Calculated properties

Formula  Symmetry  System  Functional  Result
CsYMoWO8  P3m1  on the lattice of CsScMoWO8  GGA-PBE  average distance from each atom to its closest neighbor 1.933 Å; mean bond length between the Y site and its 6 nearest neighbours 2.231 Å
TiSn3Se8  #164  +2% strain along the [1-100] axis, no transverse cell relaxation  PBE+D3(BJ)  average distance from each atom to its closest neighbor 2.689 Å; shortest Ti–neighbor distance in the first coordination shell 2.608 Å; longest Ti bond length in the first coordination shell 2.629 Å
HfVS4  -  isolated sheet, uniaxially strained in-plane by +1.6%, normal to a shortest lattice vector, remaining dimensions unchanged  GGA-PBE  average distance from each atom to its closest neighbor 2.435 Å; thickness excluding van der Waals radii 2.929 Å; shortest Hf–neighbor distance in the first coordination shell 2.521 Å; longest Hf bond length in the first coordination shell 2.545 Å
ScGaO3  #161  lattice parameters set to ScAlO3 values  GGA-PBEsol  average distance from each atom to its closest neighbor 1.913 Å; mean bond length between the Ga site and its 6 nearest neighbours 1.954 Å
InNi3  #47  lattice parameters set to PdNi3 values  GGA-PBEsol  average distance from each atom to its closest neighbor 2.427 Å; mean bond length between the In site and its 12 nearest neighbours 2.581 Å
TiMo2PtS8  #156  biaxially strained by +2% in the (0001) plane, cell otherwise fixed  PBE+D3(BJ)  average distance from each atom to its closest neighbor 2.421 Å; shortest Pt–neighbor distance in the first coordination shell 2.354 Å; longest Pt bond length in the first coordination shell 2.485 Å
MoGe  #198  lattice parameters set to RuGe values  GGA-PBEsol  average distance from each atom to its closest neighbor 2.441 Å; mean bond length between the Mo site and its 4 nearest neighbours 2.529 Å
AlCo2Ni  #11  lattice parameters set to IrCo2Ni values  GGA-PBEsol  average distance from each atom to its closest neighbor 2.438 Å; mean bond length between the Al site and its 12 nearest neighbours 2.580 Å